Hf3TaNi2 (Fmm2), (110) surface, 8.8 Å film by r2SCAN+rVV10 -> density of states within about 0.2 eV of the Fermi energy 0.996 states/eV per atom
(110)-oriented Hf2RuZn surface (P4/mmm, no. 123), d_slab = 11.4 Å by r2SCAN -> density of states within about 0.2 eV of the Fermi energy 0.471 states/eV per atom
Mn3Rh, film with its surfaces parallel to the (111) planes, thickness t ≈ 8 Å by optPBE-vdW -> density of states within about 0.2 eV of the Fermi energy 1.375 states/eV per atom
TiTa2Si2 (P4/mbm, no. 127) by optB88-vdW -> density of states within about 0.2 eV of the Fermi energy 0.284 states/eV per atom
Ti2Al5 (C2/m, no. 12) by r2SCAN -> density of states within about 0.2 eV of the Fermi energy 0.544 states/eV per atom
(100)-oriented Mg2Pd2In3 surface (C2/m, no. 12), d_slab = 9.1 Å by r2SCAN -> density of states within about 0.2 eV of the Fermi energy 0.367 states/eV per atom
(001)-oriented AuAg3 surface (Cmcm, no. 63), d_slab = 9.4 Å by PBEsol -> density of states within about 0.2 eV of the Fermi energy 0.240 states/eV per atom
(100)-oriented CaCoSi surface (P4/nmm, no. 129), d_slab = 17.4 Å by HSE06 -> density of states within about 0.2 eV of the Fermi energy 0.461 states/eV per atom
Pt5NiGeSi2 (I-4m2, no. 119) by vdW-DF2 -> density of states within about 0.2 eV of the Fermi energy 0.317 states/eV per atom
YScAu2Ga2 (P-3m1, no. 164) by HISS -> density of states within about 0.2 eV of the Fermi energy 0.258 states/eV per atom
Y2Pd2In, film with its surfaces parallel to the (100) planes, thickness t ≈ 8 Å by LDA -> density of states within about 0.2 eV of the Fermi energy 0.650 states/eV per atom
(100)-oriented CoPTe surface (Pmn21, no. 31), d_slab = 9.0 Å by LDA -> density of states within about 0.2 eV of the Fermi energy 0.595 states/eV per atom
(110)-oriented V2Ir3Al surface (P4/mmm, no. 123), d_slab = 3.9 Å by HSEsol+SOC -> density of states within about 0.2 eV of the Fermi energy 0.638 states/eV per atom
MoVSe4 (Pm, no. 6), freestanding sheet, 1 layer thick by r2SCAN -> density of states within about 0.2 eV of the Fermi energy 0.592 states/eV per atom
RuCoCu2 (P4/mmm, no. 123) by PBEsol+SOC -> density of states within about 0.2 eV of the Fermi energy 1.250 states/eV per atom, max. atomic spin moment ms 1.684 μB, max. abs. orbital moment on a single atom 0.105 μB
(100)-oriented Ca2Mg5Y surface (I4/mmm, no. 139), d_slab = 10.7 Å by r2SCAN -> density of states within about 0.2 eV of the Fermi energy 0.704 states/eV per atom
(10-10)-oriented SrCa2MgAu4 surface (R-3m, no. 166), d_slab = 7.2 Å by PBEsol (remark: doubtful) -> density of states within about 0.2 eV of the Fermi energy 0.560 states/eV per atom
ZrPS (P4/nmm), (100) surface, 3.6 Å film by mBEEF -> density of states within about 0.2 eV of the Fermi energy 0.780 states/eV per atom
(001)-oriented vanadium(II) oxide surface (P4/nmm, no. 129), d_slab = 4.5 Å by r2SCAN -> density of states within about 0.2 eV of the Fermi energy 0.570 states/eV per atom, spin polarization near EF 58.18 %, max. atomic spin moment ms 2.081 μB
TaPt (Cmcm), (110) surface, 10.8 Å film by PBEsol -> density of states within about 0.2 eV of the Fermi energy 1.009 states/eV per atom
(10-10)-oriented Mg3La3Pt2Pd surface (P-62m, no. 189), d_slab = 19.8 Å by WC -> density of states within about 0.2 eV of the Fermi energy 0.830 states/eV per atom
(110)-oriented YAuAgIn surface (F-43m, no. 216), d_slab = 9.7 Å by PBEsol -> density of states within about 0.2 eV of the Fermi energy 0.562 states/eV per atom
ScNi2Cu4 (I4/mmm, no. 139) by HSE06 -> density of states within about 0.2 eV of the Fermi energy 0.356 states/eV per atom
(001)-oriented Ti2NbCo3 surface (Imma, no. 74), d_slab = 5.9 Å by HSE06 -> density of states within about 0.2 eV of the Fermi energy 0.628 states/eV per atom
Ti5Zn4Al (P4/mmm), (101) surface, 8.3 Å film by r2SCAN -> density of states within about 0.2 eV of the Fermi energy 0.662 states/eV per atom, spin polarization near EF 15.97 %, max. atomic spin moment ms 1.443 μB
(110)-oriented MnRhPtAl surface (F-43m, no. 216), d_slab = 4.3 Å by PBEsol -> density of states within about 0.2 eV of the Fermi energy 0.439 states/eV per atom, spin polarization near EF 16.62 %, max. atomic spin moment ms 3.839 μB
(11-20)-oriented Co3Al surface (P-6m2, no. 187), d_slab = 6.4 Å by WC -> density of states within about 0.2 eV of the Fermi energy 0.996 states/eV per atom, spin polarization near EF -48.16 %, max. atomic spin moment ms 1.858 μB
(10-10)-oriented AuBi2Sb surface (R-3m, no. 166), d_slab = 5.0 Å by PBEsol -> density of states within about 0.2 eV of the Fermi energy 0.320 states/eV per atom
Ti4VN4 (I4/m, no. 87) by vdW-DF-C09 -> density of states within about 0.2 eV of the Fermi energy 0.468 states/eV per atom
(100)-oriented BaMg2AuSi surface (I4mm, no. 107), d_slab = 6.8 Å by rMS-RPBEl (remark: doubtful) -> density of states within about 0.2 eV of the Fermi energy 0.561 states/eV per atom
(110)-oriented TiNb2CN2 surface (I4/mmm, no. 139), d_slab = 6.5 Å by EV93 -> density of states within about 0.2 eV of the Fermi energy 0.478 states/eV per atom
Mg3Pt7, (100) film, about 14 Å thick ({110} on the underlying cubic axes), with In for the outermost Mg by MS1 -> density of states within about 0.2 eV of the Fermi energy 0.535 states/eV per atom